{"compound": "ordered AlSb0.125As0.875", "space_group": "F-43m, cubic", "system": "ruthenium substituting for aluminum, ordered alloy, 16e, first shell of 3 As and 1 Sb at 2.49 Å on average, atoms exchanged with elemental reservoirs", "method": "hybrid DFT (HSE06)", "remark": "a hybrid suits this metal reservoir poorly; not checked against measurements", "defect formation energy at mid-gap [eV]": 2.42, "preferred defect charge q with the electron chemical potential at mid-gap [e]": 0.00, "ΔEf(q = +1) with the Fermi energy at the VBM [eV]": 1.68, "ΔEf(q = 0) with the Fermi energy at the VBM [eV]": 2.42, "ΔEf(q = -1) with the Fermi energy at the VBM [eV]": 3.70}
{"compound": "MgZnSe2", "space_group": "P-4m2", "system": "Ca on Zn's site, an ordered alloy, with the pure elements as reservoirs", "method": "rev-vdW-DF2 with HSE06 band edges", "remark": "not converged with the cell's size; not checked against measurements", "defect formation energy at mid-gap [eV]": -1.72, "preferred defect charge q with the electron chemical potential at mid-gap [e]": 0.00}